{"formula": "InGaZnO4 with an amorphous structure", "case": "O atom (bonded to 2 In and 1 Zn; 2.89 Å from the defect) at an O vacancy (charge +2; the missing O was bonded to 1 In, 1 Ga and 2 Zn; nearest metals Zn at 1.9 Å, Ga at 2.1 Å, Zn at 2.5 Å, In at 3.0 Å and Ga at 3.1 Å)", "xc": "HSE06 on r²SCAN geometries", "remark": "such values missed their lab check; a learned potential made the glass", "quadrupole coupling C_Q of ¹⁷O [MHz]": 5.17}